DFT results

RbBa2Br5 (space group No. 140) | r2SCAN+rVV10 | magnetic moment: 0.00 μ_B/atom
tetragonal CsPb2Br5 (space group No. 140) | r2SCAN+rVV10 | Pb s character of the valence band edge: 12 %
lithium hexahydroxoplatinate(IV) (space group No. 147) | r2SCAN+rVV10 | formation energy per atom: -1.27 eV/atom
chalcopyrite lithium gallium telluride (space group No. 122) | r2SCAN+rVV10 | bulk elastic modulus: 31 GPa
HgTlSi5As3 (space group R3m) | r2SCAN+rVV10 | calculated band gap: 0.16 eV
ThNiRuB2 (space group No. 15) | r2SCAN | average volume per atom: 13.9 Å^3/atom
Li3YCl6 (space group P-31m) | r2SCAN | calculated band gap: 5.61 eV
CsRbAu2 (space group No. 59) | PBE | average volume per atom: 48.2 Å^3/atom